surface reaction SiH(CH3)3* → SiH(CH3)2* + CH3* on the (110) facet of Mo precovered with 2.3 acac nm⁻², 1.75 nm² cell, acac: acetylacetonate; r²SCAN+rVV10//rev-vdW-DF2 (remark: the same calculation in rev-vdW-DF2 missed its lab check on clean surfaces' barriers; the layer has a lower arrangement that the search missed; only an estimate, as no saddle converged; the clean surface's cell may differ in width; further bonds break past the saddle); ΔE_a,app (covered − clean), with gas-phase reference states 0.49 eV